Simulation summary

Calculations on Ta on W's site beside a vacancy of S in free-standing monolayer 2H-WS2 with HSE06 (remark: not checked against measurements) yield a complex binding energy (neutral pair from neutral constituents, positive = bound) of 0.09 eV. Calculations on V_CaV_Si in CaSi (calcium monosilicide) in Cmcm, #63 with PBEsol (remark: not checked against measurements) yield a complex binding energy (Si vacancy and Ca vacancy, positive = bound) of 0.64 eV. Calculations on C on B's site beside P on N's site in free-standing monolayer h-BN with rev-vdW-DF2 (remark: depends on the cell's size; not checked against measurements) yield a complex binding energy (neutral pair from neutral constituents, positive = bound) of 1.02 eV. With rev-vdW-DF2, we obtain for Nb on Mo's site beside O on S's site in free-standing monolayer 2H-MoS2 (remark: not checked against measurements) a complex binding energy (neutral pair from neutral constituents, positive = bound) of 0.30 eV. Calculations on a double S vacancy on adjacent sites, one on each face of the sheet, in unsupported monolayer 1T-PtS2 with rev-vdW-DF2 (remark: not checked against measurements) yield a complex binding energy (neutral pair from neutral constituents, positive = bound) of -0.38 eV. Calculations on V_OsV_Al in OsAl in Pm-3m, #221 with r2SCAN (remark: not checked against measurements; its lowest form is 2 × Os vacancy plus Os on Al's site; uses lower magnetic states in which it wasn't relaxed) yield a complex binding energy (2 × Os vacancy and Os on Al's site, positive = bound) of 0.78 eV. Calculations on Sn on In's site beside a vacancy of Se in free-standing monolayer InSe with r2SCAN+rVV10 (remark: not checked against measurements) yield a complex binding energy (neutral pair from neutral constituents, positive = bound) of 0.79 eV. Calculations on monolayer 2H-MoSe2:V (free-standing), V on the Mo site with an adjacent vacancy of Se with HSE06 (remark: not checked against measurements) yield a complex binding energy (neutral pair from neutral constituents, positive = bound) of 0.34 eV.